Computed values

the gas-phase reaction Mo(N(CH3)2)4 + SiH3NHSiH3 → Mo(N(SiH3)2)(N(CH3)2)3 + HN(CH3)2, second reactant: a molecular model of an imide bridge; surface modeled: silicon nitride; r2SCAN-D4//ωB97X-D3(BJ) (remark: not checked against measurements); enthalpy of the singlet transition state relative to the separated reactants at 298 K 33.4 kJ mol⁻¹
gas-phase reaction Al(CH3)3 + Si(OCH3)(OSiH3)3 → Al(CH3O)(CH3)2 + Si(CH3)(OSiH3)3, second reactant: a molecular model of a methoxy group; surface modeled: silica; PBE0-D3(BJ)//ωB97X-D3(BJ) (remark: not checked against measurements); enthalpy of the singlet transition state relative to the separated reactants at 298 K 9.2 kJ mol⁻¹
gas-phase reaction WCl5 + SiH4 → WHCl4 + SiH3Cl; r2SCAN-D4//PBE0-D3(BJ) (remark: not checked against measurements; spin-orbit coupling is treated only roughly); ΔH‡ (298 K), one step, relative to separated reactants 62.6 kJ mol⁻¹
gas-phase reaction AsH2(NHtBu) → AsH + tBuNH2; PBE0-D3(BJ) (remark: not checked against measurements; the products need a change of spin); one-step activation enthalpy at 298 K 175.8 kJ mol⁻¹; one-step activation entropy at 298 K and 1 bar 1 J/(mol K)
gas-phase reaction AlH2Br → AlBr + H2; CCSD(T)//PBE0-D3(BJ) (remark: the same calculation in ωB97M-V missed its lab check on main-group barriers); ΔH‡(298 K), single step 307.1 kJ mol⁻¹
gas-phase reaction B(OiPr)3 + H2O → B(OH)(OiPr)2 + iPrOH; PBE0-D3(BJ) (remark: not checked against measurements; the barrier from the reactants' complex may be much higher); ΔH‡ (298 K), one step, relative to separated reactants 84.2 kJ mol⁻¹; entropy of the transition state relative to the separated reactants at 298 K and 1 bar, single step -153 J/(mol K)
gas-phase reaction Si(CH3)3(OCH3) + SiH3OH → Si(CH3)3(OSiH3) + CH3OH, second reactant: a molecular model of a lone silanol, in its smallest model; surface modeled: silica; CCSD(T)//ωB97X-D3(BJ) (remark: not checked against measurements); enthalpy of the singlet transition state relative to the separated reactants at 298 K 102.9 kJ mol⁻¹
gas-phase protolysis Ir(acac)(CO)2 + HCOOH → Ir(HCOO)(CO)2 + Hacac, Hacac: acetylacetone (enol), acac: acetylacetonate; r2SCAN-D4//ωB97X-D3(BJ) (remark: the same calculation in ωB97M-V missed its lab check on activation energies; the saddle lies below the separated products; a lower saddle may exist); enthalpy of the singlet transition state relative to the separated reactants at 298 K 19.1 kJ mol⁻¹
gas-phase reaction Ga(iPr)3 + HF → Ga(iPr)2F + C3H8; r2SCAN-D4//PBE0-D3(BJ) (remark: not checked against measurements; the barrier from the reactants' complex may be much higher); ΔH‡ (298 K), one step, relative to separated reactants -10.0 kJ mol⁻¹
the gas-phase abstraction CuCl + H → Cu + HCl; r2SCAN-D4//ωB97X-D3(BJ) (remark: the same calculation in ωB97M-V missed its lab check on activation energies; the saddle lies below the separated products); Δ‡H at 298 K (doublet PES, referenced to separated reactants) -76.4 kJ mol⁻¹
gas-phase reaction Al(C2H5)2(CH3) → AlH(C2H5)(CH3) + C2H4; ωB97M-V//PBE0-D3(BJ) (remark: this method missed its lab check on main-group barriers); ΔH‡(298 K), single step 126.6 kJ mol⁻¹
gas-phase abstraction Ir(EtCp)(cod) + OH → Ir(cyclo[CH2CH2CHCHCH2CHCHCH])(EtCp) + H2O, cod: 1,5-cyclooctadiene; r2SCAN-D4//ωB97X-D3(BJ) (remark: the same calculation in ωB97M-V missed its lab check on activation energies); Δ‡H at 298 K (doublet PES, referenced to separated reactants) -44.2 kJ mol⁻¹
the gas-phase silylation SiH2I2 + SiH4 → SiH3SiH2I + HI; ωB97M-V//ωB97X-D3(BJ) (remark: not checked against measurements); enthalpy of the singlet transition state relative to the separated reactants at 298 K 206.3 kJ mol⁻¹
gas-phase reaction Ge(NEt2)4 → GeH(NEt2)3 + EtN=CHMe; r2SCAN-D4//PBE0-D3(BJ) (remark: not checked against measurements); one-step activation enthalpy at 298 K 265.2 kJ mol⁻¹
gas-phase reaction MgEt2 + NH3 → MgEt(NH2) + C2H6; ωB97M(2)//PBE0-D3(BJ) (remark: not checked against measurements; the barrier from the reactants' complex may be much higher); ΔH‡ (298 K), one step, relative to separated reactants 10.9 kJ mol⁻¹
the gas-phase reaction HCOOH → H2O + CO; optB88-vdW//PBE0-D3(BJ) (remark: the same calculation in ωB97M-V missed its lab check on main-group barriers); ΔH‡(298 K), single step 252.3 kJ mol⁻¹